Crystal  Case  Method  Remark  Intramolecular Cu–O bond length of the adsorbed species [Å]
Cu(acac)2 adsorbed on Al-terminated θ-CuAl2(001) precovered with 1.6 CH3CH(CH2)CH3 per nm²  1.83 nm² cell, acac: acetylacetonate  rev-vdW-DF2  a bond is so stretched that an adsorbate may be little more than its pieces; the layer rearranges into a lower form than its reference; a pose with a barely broken bond is lower; an adsorbed state may be short-lived; it may split as it lands  1.99